We ran HSE06 hybrid DFT on an O atom (bonded to 1 H at 0.97 Å and 2 Si at 1.74 to 1.87 Å; bonded to the added H; 1.0 Å into the amorphous SiO2 from the interface) at interstitial H (charge +1; 1.2 Å into the amorphous SiO2 from the interface) in a stack of SiO₂/strained-Si₀.₇₅Ge₀.₂₅(110) (in-plane lattice constant of Si) (remark: one small model of the interface) and found that its q_IAO(O) in the ground state is -0.73 e. We ran HSE06 hybrid DFT on an O atom (bonded to 1 H at 0.97 Å and 3 Zr at 2.18 to 2.31 Å; bonded to the added H; 4.0 Å into the amorphous ZrO2 from the interface) at interstitial H (charge +1; 4.1 Å into the amorphous ZrO2 from the interface) in a stack of non-crystalline ZrO₂ layer over a non-crystalline Al₂O₃ underlayer (remark: one small model of the interface) and found that its q_IAO(O) in the ground state is -0.77 e.